First-principles data

| formula | space group | system | measured | functional | remark | result |
|---|---|---|---|---|---|---|
| Zr<sub>2</sub>O(AsO<sub>4</sub>)<sub>2</sub> | Cmce, orthorhombic | - | - | r²SCAN | - | mean on site force constant (Zr) 359 N/m; mean on site force constant (As) 811 N/m; mean on site force constant (O) 276 N/m |
| GaTi<sub>4</sub>N<sub>3</sub> | P6<sub>3</sub>/mmc, hexagonal | - | - | r²SCAN | - | rms displacement at 298 K (Ga, c) 0.057 Å; rms displacement at 298 K (Ga, perpendicular to c) 0.090 Å; rms displacement at 298 K (Ti, c) 0.053 Å; rms displacement at 298 K (Ti, perpendicular to c) 0.053 Å; rms displacement at 298 K (N, c) 0.059 Å; rms displacement at 298 K (N, perpendicular to c) 0.057 Å |
| AlPSe4 | P-42c | at 300 K | - | r2SCAN+rVV10 | - | cubic forces at classical thermal displacements percent of harmonic 17; four phonon percent of heat carrying phonons scattering 17; tunnelling percent of conductivity 10 |
| Ba<sub>2</sub>ZrSnO<sub>6</sub> | Fm-3m, cubic | absolute temperature 600 K | - | r²SCAN | - | lattice thermal conductivity 4.1 W/(m K); isotopically pure lattice thermal conductivity 4.2 W/(m K); lattice thermal conductivity in 100 nm grains 3.4 W/(m K); lattice thermal diffusivity 1.5 mm²/s; isochoric heat capacity 2.71 MJ/(m³ K); heat capacity weighted anharmonic linewidth percent of frequency 4.3 |
| PbFCl-type lanthanum oxychloride | - | absolute temperature 300 K | - | r²SCAN | - | median speed (heat carriers along the best direction) 2.1 km/s; median lifetime (heat carriers along the best direction) 5.7 ps |
| La7Ni16 | I-42m | - | - | r²SCAN | - | plasma energy (a) 1.7 eV; plasma energy (c) 1.9 eV |
| Ti<sub>3</sub>Nb<sub>2</sub>C<sub>4</sub> | C2/m, monoclinic | - | - | r²SCAN | - | volume 11.7 Å³ per atom |
| Cu₂MgSiTe₄ | I-42m | - | - | r2SCAN+rVV10 and r2SCAN | signs depend on the cell's orientation | piezoelectric strain coefficient (d14) -1.2 pC/N; piezoelectric strain coefficient (d36) -0.4 pC/N |
| ScCuGa2 | Cmcm | - | - | r²SCAN | - | resistivity at 300 K 23.0 μΩ cm |
| Pb<sub>2</sub>Ti<sub>4</sub>O<sub>9</sub>F<sub>2</sub> | C2/m, monoclinic | - | - | r²SCAN | - | rms displacement along one axis at 0 K (Pb) 0.038 Å; rms displacement along one axis at 0 K (Ti) 0.039 Å; rms displacement along one axis at 0 K (O) 0.058 Å; rms displacement along one axis at 0 K (F) 0.064 Å |
| Cd2Sb2O7 | Imma | - | - | r²SCAN | - | highest polar longitudinal frequency 838 cm-1 |
| SrNb<sub>4</sub>O<sub>11</sub> | P6<sub>3</sub>22, hexagonal | valence-band holes | - | HSE06+SOC | - | Seebeck coefficient at 900 K (doping 1e+18 per cm³) 811 μV/K; Seebeck coefficient at 900 K (doping 1e+19 per cm³) 612 μV/K; Seebeck coefficient at 900 K (doping 1e+20 per cm³) 415 μV/K; Seebeck coefficient at 900 K (doping 1e+21 per cm³) 220 μV/K |
| Zn2FeSbO6 | R3 | - | - | r2SCAN+U | without LO-TO splitting | top optical phonon 705 cm⁻¹ |
| epsilon-Bi2O3 | Pccn | - | Bi2O3 (α (bismite), P21/c): refractive index = 2.42 (at 589 nm) | HSE | - | electronic permittivity 4.87; refractive index 2.21; birefringence 0.186; reflectance below the gap 0.142; electronic polarisability 12.2 Å³ per formula unit |
| Na<sub>2</sub>ZnGeO<sub>4</sub> | Pc, monoclinic | absolute temperature 600 K | - | r²SCAN | - | median free path (heat carriers) 25 nm; median speed (heat carriers) 2.9 km/s; median lifetime (heat carriers) 7.1 ps |
| Ca5Zn3 | I4/mcm | Zn 2p core level, reference: zinc, in space group 194 | - | r²SCAN | - | binding energy from the Fermi level 1021.19 eV; binding energy shift -0.61 eV; initial state part of the shift -0.39 eV; screening part of the shift -0.22 eV |
| Ca<sub>2</sub>RhTaO<sub>6</sub> | P2<sub>1</sub>/c, monoclinic | - | - | r2SCAN+SOC | The undoped crystal's own electrons and holes change the coefficient by 10 μV/K or more up to 10¹⁸ per cm³ at 900 K, and the second set's often at heavier doping and lower temperature too. Those values hang on the gap, and on giving electrons and holes the same relaxation time. r2SCAN usually makes a gap too narrow. HSE06 gives these bands a gap of 2.93 eV; The holes are so heavy that they may hop rather than move in bands, which the calculation assumes | undoped conductivity over relaxation time (best conducting, 900 K) 0.0024 ×10¹⁸ per Ω m s; undoped conductivity over relaxation time (second, 900 K) 0.0022 ×10¹⁸ per Ω m s; undoped conductivity over relaxation time (third, 900 K) 0.0021 ×10¹⁸ per Ω m s |
| BaDy<sub>2</sub>CuO<sub>5</sub> | Pnma, orthorhombic | - | - | r²SCAN | - | isochoric specific heat at 298 K 0.311 J/(g K) |
| beta-sodium gallate | - | - | - | r²SCAN | - | electronic permittivity 2.90; ionic permittivity 3.26; refractive index 1.70; birefringence 0.024; reflectance below the gap 0.068; electronic polarisability 4.85 Å³ per formula unit |
| SbO(PO<sub>4</sub>) | C2/c, monoclinic | electrons in the conduction band | - | HSE06+SOC | - | Seebeck coefficient at 600 K (doping 1e+18 per cm³) -521 μV/K; Seebeck coefficient at 600 K (doping 1e+19 per cm³) -325 μV/K; Seebeck coefficient at 600 K (doping 1e+20 per cm³) -146 μV/K; Seebeck coefficient at 600 K (doping 1e+21 per cm³) -43 μV/K |
| Cd<sub>2</sub>ZnO<sub>3</sub> | Imm2, orthorhombic | - | - | r²SCAN | - | mean on site force constant (Cd) 148 N/m; mean on site force constant (Zn) 158 N/m; mean on site force constant (O) 167 N/m |
| La<sub>8</sub>As<sub>4</sub>PS<sub>3</sub> | R-3m, rhombohedral | - | - | r²SCAN | - | resistivity rise at 300 K 0.36 % per K; resistivity at 77 K 3.3 μΩ cm; resistivity of 8nm wire along best of three axes at 300 K 52 μΩ cm; current weighted mean free path at 300 K 11 nm; Drude lifetime at 300 K 16 fs; electronic thermal conductivity by Wiedemann Franz at 300 K 34 W/(m K) |
| Ag<sub>9</sub>GaS<sub>6</sub> | P1, triclinic | - | - | HSE06+SOC | - | undoped carriers of each sign (600 K) 6.1e+15 per cm³; undoped carriers of each sign (900 K) 2.2e+17 per cm³ |
| Ca<sub>5</sub>P<sub>8</sub> | C2/m, monoclinic | - | - | r2SCAN+SOC | - | undoped carriers of each sign (900 K) 3.5e+16 per cm³ |
| 3R-copper scandium oxide | - | - | - | r²SCAN | - | highest polar longitudinal frequency 747 cm-1 |
| Ba<sub>2</sub>Cu<sub>2</sub>ZrS<sub>5</sub> | C2/m, monoclinic | - | - | r²SCAN | - | rms displacement along one axis at 298 K (Ba) 0.106 Å; rms displacement along one axis at 298 K (Cu) 0.114 Å; rms displacement along one axis at 298 K (Zr) 0.094 Å; rms displacement along one axis at 298 K (S) 0.092 Å |
| BeAlSiO<sub>4</sub>(OH) | P2<sub>1</sub>/c, monoclinic | - | - | r²SCAN | - | electron Frohlich coupling 1.67; electron polaron binding 185 meV; electron polaron mass 0.66 m_e; hole Frohlich coupling 5.65; mean longitudinal polar phonon 108 meV |
| shandite-type Pd<sub>3</sub>Tl<sub>2</sub>S<sub>2</sub> | - | - | - | r²SCAN | - | superconducting gap 0.042 meV; London penetration depth 82 nm; coherence length 1300 nm; Sommerfeld coefficient with phonon enhancement 11 mJ/(K² mol of formula units); states of both spins at Fermi level 0.46 per eV per atom; plasma energy 2.9 eV |
| γ′-gallium selenide | - | - | - | r2SCAN and r2SCAN+rVV10 | - | highest polar longitudinal frequency 253 cm-1 |
| HgZnTe2 | Pmc21 | - | - | r2SCAN+rVV10 and r2SCAN | - | largest shear thickness coupling k2 0.2 %; largest clamped film e31f 0.14 C/m²; largest harvesting figure 0.15 GPa |
| Ga<sub>2</sub>SiSe | I-42d, tetragonal | - | - | r²SCAN | - | rms displacement at 298 K (Ga, c) 0.102 Å; rms displacement at 298 K (Ga, perpendicular to c) 0.102 Å; rms displacement at 298 K (Si, c) 0.093 Å; rms displacement at 298 K (Si, perpendicular to c) 0.094 Å; rms displacement at 298 K (Se, c) 0.091 Å; rms displacement at 298 K (Se, perpendicular to c) 0.090 Å |
| barium zirconate | I4/mcm, tetragonal | - | - | r²SCAN | - | vibrational free energy (50 K) 52 meV/atom; vibrational free energy (100 K) 49 meV/atom; vibrational free energy (200 K) 36 meV/atom; vibrational free energy (298 K) 13 meV/atom; vibrational free energy (600 K) -94 meV/atom; vibrational free energy (1000 K) -292 meV/atom |